Simulation summary

Formula  System  Method  Remark  Segregation energy L9 → L6, negative if segregation is favoured [eV]  Segregation energy from the ninth atomic layer to the top atomic layer, with that site's H gone to the gas as ½ H2 (negative if favourable) [eV]
H-covered Si(001)-2×1, strained by −1.5% in its plane  neutral In atom on Si's site, 2.29 nm² cell  HSE06-D3(BJ)//r2SCAN+rVV10  r2SCAN+rVV10 missed its lab check; its electronic state is in doubt  -0.05  -0.80